Computed values

- model SiOCH: methylated a-SiO₂, 2.8 Si-CH₃ nm⁻², 1.4 OH nm⁻², reaction O-H* + APTES → O-Si(OEt)2(C3H8N)* + EtOH (APTES = (3-aminopropyl)triethoxysilane), 1.45 nm² cell, gas at 10 Pa: transition-state theory on rev-vdW-DF2//r²SCAN+rVV10 (remark: this method missed its lab check on sticking probabilities; one patch of a glass that a learned potential made; the slab may have a lower form) base-10 logarithm of the per-site net rate in s⁻¹ at 150 °C, assuming no competing reactions -4.5, base-10 logarithm of the per-site net rate in s⁻¹ at 250 °C, assuming no competing reactions -4.8, base-10 logarithm of the per-site net rate in s⁻¹ at 350 °C, assuming no competing reactions -4.9, base-10 logarithm of the per-site net rate in s⁻¹ at 450 °C, assuming no competing reactions -5.0